Computed values

## Ag2Zn in C2/c
r2SCAN meta-GGA results
ΔEf: 0.0 eV per atom

## Ba3MnN4 in Pbca
r2SCAN meta-GGA results
ΔEf: -0.8 eV per atom

## AmKSe2 in R-3m
r2SCAN+rVV10 results
ΔEf: -1.8 eV per atom

## Br6CaErTl in P-31c
r2SCAN+rVV10 results
ΔEf: -1.9 eV per atom

## F4KNp in Cmmm
r2SCAN+U results
ΔEf: -3.8 eV per atom

## La4GeSb2Se in P2/m
r2SCAN+rVV10 results
ΔEf: -1.6 eV per atom

## AgBa3Ga in C2/m
r2SCAN meta-GGA results
ΔEf: -0.3 eV per atom

## Ag3CaFe4O12 in Im-3
r2SCAN+U results
ΔEf: -1.3 eV per atom

## Ir2Ga9 in P21/c
r2SCAN meta-GGA results
ΔEf: -0.3 eV per atom

## K6NiBr8 in Fm-3m
r2SCAN+U+rVV10 results
ΔEf: -1.7 eV per atom

## Ba2Fe3LaO8 in P4/mmm
r2SCAN+U results
ΔEf: -2.5 eV per atom

## MgNiZn4 in Pmma
r2SCAN meta-GGA results
ΔEf: -0.1 eV per atom